We ran MACE-MPA-0 (machine-learned potential) on AlTiNbO₆ in P4₂nm (ε_[110] = +2%, uniaxial) and found that its energy relative to the unstrained cell is 4.454 meV/atom and its uniaxial stress, positive in tension is 6.577 GPa. When TlInAsBr in Fmmm ((001)-plane biaxial strain: +3%) is calculated with DFT (PBE) (remark: doubtful), the density of states within about 0.2 eV of the Fermi level is 0.144 states/eV per atom. When Ga₂AlN₂As in P3m1 is calculated with MACE-MPA-0 (machine-learned potential) (remark: without LO-TO splitting), the highest zone-center phonon frequency is 595 cm⁻¹. When Ga₂NAs in P4̄m2 is calculated with r2SCAN meta-GGA, the lowest optical phonon at the zone centre (negative if imaginary) is 111.5 cm⁻¹. We ran MACE-MPA-0 (machine-learned potential) on FePtNi₆ in Fm3̄m (under biaxial strain of +2% in the (111) plane, other dimensions fixed) and found that its energy relative to the unstrained cell is 13.94 meV/atom and its mean in-plane stress, positive in tension is 8.923 GPa. When Ruddlesden-Popper Sr₃Mo₂O₇ is calculated with DFT (PBE), the formation energy is -2.5 eV per atom. When WRuO₄ in Cmmm is calculated with DFT (PBE), the density of states within about 0.2 eV of the Fermi level is 0.477 states/eV per atom. When Li₂MnCoP₂ in P4̄m2 is calculated with r²SCAN+rVV10, the bulk modulus is 86 GPa.